the HgZnTe (Hg fraction 0.125)–ZnTe heterointerface (substrate: ZnTe(001)) was studied in HSE06 + spin-orbit coupling, where its conduction-band edge of ZnTe above that of Hg0.125Zn0.875Te equals 0.273 eV, its valence-band edge of Hg0.125Zn0.875Te above that of ZnTe equals 0.119 eV, its calculated energy gap of Hg0.125Zn0.875Te equals 1.596 eV and its calculated energy gap of ZnTe equals 1.989 eV. Within a dielectric-dependent hybrid + spin-orbit coupling, the β-(Al0.625Ga0.375)2O3–β-Al1.5In0.25Ga0.25O3 heterointerface (substrate: β-Ga2O3(010)) is found to have a conduction-band edge of β-Al1.5In0.25Ga0.25O3 above that of β-(Al0.625Ga0.375)2O3 of -0.315 eV, a calculated energy gap of β-(Al0.625Ga0.375)2O3 of 6.367 eV and a calculated energy gap of β-Al1.5In0.25Ga0.25O3 of 6.176 eV. Within HSE06 + spin-orbit coupling, the In0.0625Al0.4375Ga0.5N–InGaN (In fraction 0.1875) heterointerface (substrate: GaN(10−10)) is found to have a conduction-band edge of In0.1875Ga0.8125N above that of In0.0625Al0.4375Ga0.5N of -0.758 eV, a calculated energy gap of In0.0625Al0.4375Ga0.5N of 3.730 eV and a calculated energy gap of In0.1875Ga0.8125N of 2.484 eV. Within HSE06 + spin-orbit coupling, the AlGaN (Al fraction 0.875)–InGaN (In fraction 0.0625) heterointerface (substrate: GaN(0001)) is found to have a conduction-band edge of In0.0625Ga0.9375N above that of Al0.875Ga0.125N of -1.290 eV, a calculated energy gap of Al0.875Ga0.125N of 4.799 eV and a calculated energy gap of In0.0625Ga0.9375N of 2.962 eV. Within HSE06 + spin-orbit coupling, GaAs0.875P0.125/In0.625Al0.375P on GaAs(001) is found to have a conduction-band edge of In0.625Al0.375P above that of GaAs0.875P0.125 of 0.217 eV, a valence-band edge of GaAs0.875P0.125 above that of In0.625Al0.375P of 0.567 eV, a calculated energy gap of GaAs0.875P0.125 of 1.401 eV and a calculated energy gap of In0.625Al0.375P of 2.185 eV. Within HSE06 + spin-orbit coupling, the In0.75Al0.0625Ga0.1875P–InP heterointerface (substrate: InP(110)) is found to have a conduction-band edge of InP above that of In0.75Al0.0625Ga0.1875P of -0.026 eV, a valence-band edge of In0.75Al0.0625Ga0.1875P above that of InP of 0.049 eV, a calculated energy gap of In0.75Al0.0625Ga0.1875P of 1.362 eV and a calculated energy gap of InP of 1.384 eV. Within a dielectric-dependent hybrid + spin-orbit coupling, the BaSnO3–LaYO3 heterointerface (substrate: BaSnO3(001)) (remark: this method failed a lab check: barrier for electrons) is found to have a conduction-band edge of LaYO3 above that of BaSnO3 of 4.377 eV. the La0.5Bi0.5Sc0.25Y0.75O3–LaGa0.5Y0.5O3 heterointerface (substrate: LaGa0.5Y0.5O3(001)) was studied in a dielectric-dependent hybrid + spin-orbit coupling (remark: this method failed a lab check: barrier for electrons), where its conduction-band edge of LaGa0.5Y0.5O3 above that of La0.5Bi0.5Sc0.25Y0.75O3 equals 2.203 eV. Within HSE06 + spin-orbit coupling, Al0.0625Ga0.9375N/Al0.4375Ga0.5625N on GaN(0001) is found to have a conduction-band edge of Al0.4375Ga0.5625N above that of Al0.0625Ga0.9375N of 0.425 eV, a calculated energy gap of Al0.0625Ga0.9375N of 3.346 eV and a calculated energy gap of Al0.4375Ga0.5625N of 4.003 eV. In0.25Al0.75As/In0.25Ga0.75P on GaAs(001) was studied in HSE06 + spin-orbit coupling, where its conduction-band edge of In0.25Ga0.75P above that of In0.25Al0.75As equals 0.045 eV, its valence-band edge of In0.25Al0.75As above that of In0.25Ga0.75P equals 0.082 eV, its calculated energy gap of In0.25Al0.75As equals 1.791 eV and its calculated energy gap of In0.25Ga0.75P equals 1.919 eV. Hg0.1875Mg0.8125S/ZnSe on ZnSe(001) was studied in HSE06 + spin-orbit coupling, where its conduction-band edge of ZnSe above that of Hg0.1875Mg0.8125S equals 0.233 eV, its valence-band edge of Hg0.1875Mg0.8125S above that of ZnSe equals -1.103 eV, its calculated energy gap of Hg0.1875Mg0.8125S equals 3.194 eV and its calculated energy gap of ZnSe equals 2.323 eV. GaSb/AlAs0.125Sb0.875 on InAs(001) was studied in HSE06 + spin-orbit coupling, where its conduction-band edge of AlAs0.125Sb0.875 above that of GaSb equals 0.365 eV, its valence-band edge of GaSb above that of AlAs0.125Sb0.875 equals 0.522 eV, its calculated energy gap of GaSb equals 0.610 eV and its calculated energy gap of AlAs0.125Sb0.875 equals 1.497 eV. BaTiO3/SrZrO3 on Y0.5Bi0.5Al0.25Lu0.75O3(001) was studied in a dielectric-dependent hybrid + spin-orbit coupling (remark: this method failed a lab check: barrier for electrons), where its conduction-band edge of SrZrO3 above that of BaTiO3 equals 1.838 eV. the AlGaAs (Al fraction 0.625)–AlAsP (P fraction 0.625) heterointerface (substrate: AlAs(110)) was studied in HSE06 + spin-orbit coupling, where its conduction-band edge of AlAs0.375P0.625 above that of Al0.625Ga0.375As equals -0.396 eV, its valence-band edge of Al0.625Ga0.375As above that of AlAs0.375P0.625 equals 0.399 eV, its calculated energy gap of Al0.625Ga0.375As equals 1.967 eV and its calculated energy gap of AlAs0.375P0.625 equals 1.970 eV. Within a dielectric-dependent hybrid + spin-orbit coupling, SrHfO3/Ba0.5Ca0.5SnO3 on Ba0.5Ca0.5SnO3(001) (remark: this method failed a lab check: barrier for electrons) is found to have a conduction-band edge of Ba0.5Ca0.5SnO3 above that of SrHfO3 of -2.626 eV. the AlGaN (Al fraction 0.4375)–In0.0625Al0.75Ga0.1875N heterointerface (substrate: GaN(0001)) was studied in HSE06 + spin-orbit coupling, where its conduction-band edge of In0.0625Al0.75Ga0.1875N above that of Al0.4375Ga0.5625N equals 0.202 eV, its calculated energy gap of Al0.4375Ga0.5625N equals 4.003 eV and its calculated energy gap of In0.0625Al0.75Ga0.1875N equals 4.361 eV. Within a dielectric-dependent hybrid + spin-orbit coupling, β-Al0.75In0.25GaO3/β-AlGaO3 on β-Al0.75In0.25GaO3(−201) is found to have a conduction-band edge of β-AlGaO3 above that of β-Al0.75In0.25GaO3 of 0.286 eV, a calculated energy gap of β-Al0.75In0.25GaO3 of 5.516 eV and a calculated energy gap of β-AlGaO3 of 6.030 eV. Within HSE06 + spin-orbit coupling, Al0.75Ga0.25As0.5P0.5/In0.0625Al0.9375As0.9375P0.0625 on GaAs0.875P0.125(001) is found to have a conduction-band edge of In0.0625Al0.9375As0.9375P0.0625 above that of Al0.75Ga0.25As0.5P0.5 of 0.054 eV, a valence-band edge of Al0.75Ga0.25As0.5P0.5 above that of In0.0625Al0.9375As0.9375P0.0625 of -0.115 eV, a calculated energy gap of Al0.75Ga0.25As0.5P0.5 of 1.948 eV and a calculated energy gap of In0.0625Al0.9375As0.9375P0.0625 of 1.887 eV. Within HSE06 + spin-orbit coupling, In0.375Al0.625As0.5P0.5/In0.625Ga0.375As0.0625P0.9375 on GaAs0.875Sb0.125(110) is found to have a conduction-band edge of In0.625Ga0.375As0.0625P0.9375 above that of In0.375Al0.625As0.5P0.5 of -0.242 eV, a valence-band edge of In0.375Al0.625As0.5P0.5 above that of In0.625Ga0.375As0.0625P0.9375 of -0.131 eV, a calculated energy gap of In0.375Al0.625As0.5P0.5 of 2.025 eV and a calculated energy gap of In0.625Ga0.375As0.0625P0.9375 of 1.652 eV. Within a dielectric-dependent hybrid + spin-orbit coupling, BaSn0.5Ti0.5O3/BaSnO3 on BaSnO3(001) (remark: this method failed a lab check: barrier for electrons) is found to have a conduction-band edge of BaSnO3 above that of BaSn0.5Ti0.5O3 of -1.871 eV. Within HSE06 + spin-orbit coupling, the GaAs–Al0.625Ga0.375As0.875P0.125 heterointerface (substrate: GaAs(001)) is found to have a conduction-band edge of Al0.625Ga0.375As0.875P0.125 above that of GaAs of 0.237 eV, a valence-band edge of GaAs above that of Al0.625Ga0.375As0.875P0.125 of 0.408 eV, a calculated energy gap of GaAs of 1.304 eV and a calculated energy gap of Al0.625Ga0.375As0.875P0.125 of 1.949 eV. the BaZr0.75Ti0.25O3–Sr0.5Pb0.5SnO3 heterointerface (substrate: BaZr0.75Ti0.25O3(001)) was studied in a dielectric-dependent hybrid + spin-orbit coupling (remark: this method failed a lab check: barrier for electrons), where its conduction-band edge of Sr0.5Pb0.5SnO3 above that of BaZr0.75Ti0.25O3 equals -0.749 eV. Within HSE06 + spin-orbit coupling, InAs/Al0.125Ga0.875Sb on GaSb(110) is found to have a conduction-band edge of Al0.125Ga0.875Sb above that of InAs of 1.011 eV, a valence-band edge of InAs above that of Al0.125Ga0.875Sb of -0.550 eV, a calculated energy gap of InAs of 0.253 eV and a calculated energy gap of Al0.125Ga0.875Sb of 0.714 eV. the InGaP (In fraction 0.25)–AlGaAs (Al fraction 0.625) heterointerface (substrate: GaAs(001)) was studied in HSE06 + spin-orbit coupling, where its conduction-band edge of Al0.625Ga0.375As above that of In0.25Ga0.75P equals 0.075 eV, its valence-band edge of In0.25Ga0.75P above that of Al0.625Ga0.375As equals -0.038 eV, its calculated energy gap of In0.25Ga0.75P equals 1.919 eV and its calculated energy gap of Al0.625Ga0.375As equals 1.955 eV. CdS/In0.5Ga0.5As on InP(110) was studied in HSE06 + spin-orbit coupling (remark: this method failed a lab check: barrier for electrons), where its conduction-band edge of In0.5Ga0.5As above that of CdS equals -0.053 eV. Within HSE06 + spin-orbit coupling, the AlAsSb (Sb fraction 0.3125)–In0.25Al0.5625Ga0.1875As heterointerface (substrate: InP(001)) is found to have a conduction-band edge of In0.25Al0.5625Ga0.1875As above that of AlAs0.6875Sb0.3125 of -0.152 eV, a valence-band edge of AlAs0.6875Sb0.3125 above that of In0.25Al0.5625Ga0.1875As of 0.115 eV, a calculated energy gap of AlAs0.6875Sb0.3125 of 1.523 eV and a calculated energy gap of In0.25Al0.5625Ga0.1875As of 1.487 eV. the ZnSe–HgZnS (Hg fraction 0.125) heterointerface (substrate: ZnSe(001)) was studied in HSE06 + spin-orbit coupling, where its conduction-band edge of Hg0.125Zn0.875S above that of ZnSe equals -0.173 eV, its valence-band edge of ZnSe above that of Hg0.125Zn0.875S equals 0.341 eV, its calculated energy gap of ZnSe equals 2.323 eV and its calculated energy gap of Hg0.125Zn0.875S equals 2.492 eV. Within HSE06 + spin-orbit coupling, the AlGaN (Al fraction 0.8125)–AlGaN (Al fraction 0.5) heterointerface (substrate: AlN(0001)) is found to have a conduction-band edge of Al0.5Ga0.5N above that of Al0.8125Ga0.1875N of -0.449 eV, a calculated energy gap of Al0.8125Ga0.1875N of 5.180 eV and a calculated energy gap of Al0.5Ga0.5N of 4.367 eV. Within HSE06 + spin-orbit coupling, the ZnSe–Zn0.8125Cd0.1875S0.3125Se0.6875 heterointerface (substrate: GaAs(001)) is found to have a conduction-band edge of Zn0.8125Cd0.1875S0.3125Se0.6875 above that of ZnSe of -0.190 eV, a valence-band edge of ZnSe above that of Zn0.8125Cd0.1875S0.3125Se0.6875 of 0.161 eV, a calculated energy gap of ZnSe of 2.318 eV and a calculated energy gap of Zn0.8125Cd0.1875S0.3125Se0.6875 of 2.289 eV. Within a dielectric-dependent hybrid + spin-orbit coupling, the LaGaO3–KNbO3 heterointerface (substrate: SrTiO3(001)) (remark: this method failed a lab check: barrier for electrons) is found to have a conduction-band edge of KNbO3 above that of LaGaO3 of -2.733 eV. Within HSE06 + spin-orbit coupling, the SiGe (Ge fraction 0.875)–Si0.75Ge0.15625Sn0.09375 heterointerface (substrate: Si0.5Ge0.5(001)) is found to have a conduction-band edge of Si0.75Ge0.15625Sn0.09375 above that of Si0.125Ge0.875 of -0.309 eV, a valence-band edge of Si0.125Ge0.875 above that of Si0.75Ge0.15625Sn0.09375 of 0.371 eV, a calculated energy gap of Si0.125Ge0.875 of 0.777 eV and a calculated energy gap of Si0.75Ge0.15625Sn0.09375 of 0.839 eV. the InAs–CdSe heterointerface (substrate: GaSb(110)) was studied in HSE06 + spin-orbit coupling (remark: this method failed a lab check: barrier for electrons), where its conduction-band edge of CdSe above that of InAs equals 0.310 eV.